In–P bond cleavage in In(OH)<sub>2</sub>(H<sub>2</sub>O)-PH<sub>2</sub> (InP cluster model) by acetic acid in aqueous solution, plus 3 explicit H2O, etchant conc. 1 M, route beginning with attachment of the incoming group to the metal by r2SCAN-D4/SMD//B3LYP-D4 (remark: this method missed its lab check; in ωB97M-V/SMD it lies below a neighboring minimum, so is no barrier from that side; includes the metal's uptake of water; the metal may hold too few waters) -> Gibbs energy of the fourth transition state relative to the separated reactants (In-P breaks, 25 °C) -7.1 kJ/mol
reaction Rh(EtCp)(cod)* + H* → Rh(cod)* + EtCpH* on Rh(211), EtCpH: 1-ethylcyclopentadiene, cod: 1,5-cyclooctadiene by r2SCAN+rVV10//rev-vdW-DF2 (remark: the same calculation in rev-vdW-DF2 missed its lab check; the barrier may be far too high, as the path may not begin at the reactant's lowest pose; only an estimate, as no saddle converged; the slab's lower magnetic state isn't used) -> activation barrier from the separately adsorbed reactants 1.51 eV
aluminum nitride (AlN), Ir incorporated on the Al sublattice (Ir<sub>Al</sub>), lowest-energy structure taken separately for each charge by HSE (remark: not checked against measurements) -> relaxation volume (charge +1, Fermi level at the valence band top) 4.1 Å³, relaxation volume (charge +1, Fermi level at the conduction band bottom) 11.1 Å³, slope of the formation energy with tensile biaxial strain in the (001) plane (charge +1, Fermi level at the valence band top) -79 meV/%, slope of the formation energy with tensile strain under uniaxial stress along [100] (charge +1, Fermi level at the valence band top, minimum over orientations) -49 meV/%, slope of the formation energy with tensile strain under uniaxial stress along [100] (charge +1, Fermi level at the valence band top, maximum over orientations) 14 meV/%
4H-SiC in P63mc, As on Si's site next to interstitial C, 4H polytype, charge -1, on the Si site with 4 C at 1.89 to 1.90 Å by r²SCAN -> Bader charge of Si (one atom 3.3 Å from the defect's centre) 2.77 e, Bader charge of Si (mean over 2 atoms 3.6 Å from the defect's centre) 2.75 e, Bader charge of C (one atom 4.4 Å from the defect's centre) -2.74 e, Bader charge of C (one atom 4.5 Å from the defect's centre) -2.76 e
gas-phase reaction Co(CO)2(NO)(CNMe) → Co(CO)(NO)(CNMe) + CO, CNMe: methyl isocyanide by ωB97M(2)//PBE0-D3(BJ) (remark: this method missed its lab check; the functionals disagree widely; far from the other functionals) -> bond dissociation enthalpy at 298 K 254.8 kJ/mol
gaseous MoOF3⁺, singlet, cation of: trifluorooxomolybdenum by ωB97X-D3(BJ) -> Hirshfeld charge on the Mo atom 1.39 e, Hirshfeld charge on the O atom -0.12 e, Hirshfeld charge on each F atom -0.09 e
a-Si<sub>3</sub>N<sub>4</sub> surface bearing 4.3 NH<sub>2</sub> groups and 4.3 NH groups per nm², bis(ethylcyclopentadienyl)ruthenium adsorbed on a full inhibitor layer of butanoic acid (bound by nPrCOOH + NH2* → C4H7O2* + NH3; 4.3 per nm²), cell footprint 1.16 nm² by ωB97M-V//r2SCAN+rVV10 (remark: not checked against measurements; one patch of a glass that a learned potential made; the slab has a lower form) -> molecular adsorption energy (negative if bound) -0.98 eV
tBuNH2 adsorbed on bare anatase TiO2(101), intact molecule, surface coverage 0.86 nm^-2 by r2SCAN+rVV10 -> net Bader charge on the adsorbate 0.12 e, vacuum level shift on adsorption -0.81 eV
wurtzite Al<sub>0.75</sub>Sc<sub>0.25</sub>N containing 8.33 at.% yttrium relative to total cations, film orientation (0001), -3% biaxial strain, single quasi-random Al<sub>32</sub>Sc<sub>12</sub>Y<sub>4</sub>N<sub>48</sub> supercell, mono-domain by GGA-PBEsol (remark: not checked against measurements) -> piezoelectric constant e33 1.69 C/m², piezoelectric constant e31 -0.80 C/m², piezoelectric constant e15 -0.54 C/m², piezoelectric constant e31,f of a clamped film -1.65 C/m²
α-cristobalite SiO2(101) with 2.4 OSiMe3 and 2.4 OH per nm², surface C atom (bonded to 3 H, and to N of the adsorbate; 1.6 Å below the adsorbate-free surface's top heavy atom) beside reacted NF3 (split into CH3F2N (with CH3 from the slab, with no bond to the surface) and F (on Si)), coverage 0.61 per nm² by r2SCAN ΔSCF on r2SCAN+rVV10 geometries (remark: its lab check passed, but had no case like this; one of several forms of this termination; other products may be lower) -> core-level C 1s binding energy (from the vacuum level of the adsorbate-free surface, calibrated to one measured line) 290.65 eV
low-density amorphous InGaZnO<sub>4</sub> (5.53 g/cm³), O atom (bonded to 1 In, 1 Ga and 1 Zn; 2.13 Å from the defect) at interstitial H (charge +1; as a hydroxyl; nearest metals Ga at 2.4 Å, Ga at 2.6 Å, Zn at 2.6 Å, Zn at 2.9 Å and Ga at 3.0 Å) by r²SCAN (remark: such values missed their lab check; a learned potential made the glass; the sign means little, as η is near 1) -> quadrupole coupling C_Q of ¹⁷O 1.98 MHz, field-gradient asymmetry η 0.96
reaction TiCl* → Ti* + Cl* on Si-terminated C54-TiSi2(111) precovered with 8.8 Si per nm², 1.36 nm² of surface per periodic cell by optB88-vdW//rev-vdW-DF2 (remark: the same calculation in rev-vdW-DF2 missed its lab check on clean surfaces' barriers) -> activation barrier from the adsorbed reactant 1.09 eV, reverse activation barrier from the separately adsorbed products 0.19 eV, energy of the transition state less that on the clean surface, both relative to the gas -0.25 eV